Simulation summary

Task: estimate the r²SCAN+rVV10 and r²SCAN result for NH₄NaPO₃F·H₂O (Pc).
Answer: main Raman peak position 999 cm-1, Raman peak area percent (strongest line) 10, absolute Raman scattering efficiency of the strongest line 24 ×10⁻⁹ per cm per sr, total Raman scattering efficiency S 230 ×10⁻⁹ per cm per sr and average electronic contribution to the dielectric constant 2.19

Task: estimate the r²SCAN+U result for MgNi2O4 (I41/a) (at 600 K).
Answer: median mean free path of heat carriers 36 nm, median velocity of the phonons responsible for heat conduction 4.1 km/s and median phonon lifetime (heat-carrying modes) 7.9 ps

Q: What does r²SCAN+U+rVV10 give for LiVCl4 (P-1)?
A: The mean Li on-site force constant is 32 N/m, the mean V on-site force constant is 195 N/m and the mean Cl on-site force constant is 88 N/m.

Task: estimate the r2SCAN meta-GGA result for La₄Bi₂O₉ (P1) (remark: signs depend on the cell's orientation).
Answer: piezoelectric matrix element d11 (strain-charge form) -8.0 pC/N, piezoelectric matrix element d12 (strain-charge form) -6.3 pC/N, piezoelectric matrix element d13 (strain-charge form) 1.0 pC/N, piezoelectric matrix element d14 (strain-charge form) 26.2 pC/N, piezoelectric matrix element d15 (strain-charge form) -9.2 pC/N and piezoelectric matrix element d16 (strain-charge form) 9.6 pC/N

Task: estimate the r2SCAN meta-GGA result for NaAgMoO₄ (Pnma) (remark: without LO-TO splitting).
Answer: maximum zone-center phonon frequency (no LO-TO splitting) 901 cm-1

Q: What does r2SCAN meta-GGA give for alpha-Y₂TiO₅ (T/K = 600)?
A: The phonon thermal conductivity along the a axis is 3.4 W/m·K, the LTC along the b-axis is 5.5 W/m·K and the c-axis phonon thermal conductivity k_ph is 3.6 W/m·K.

Task: estimate the r²SCAN+rVV10 result for AgGaTeSe (Cc).
Answer: mean Ag on-site force constant 52 N/m, mean Ga on-site force constant 137 N/m, mean Te on-site force constant 124 N/m and mean Se on-site force constant 128 N/m

Task: estimate the r²SCAN+rVV10 result for Mn₃PS₈ (R3̄m) (remark: may be too low, without LO-TO splitting).
Answer: maximum phonon wavenumber 429 cm-1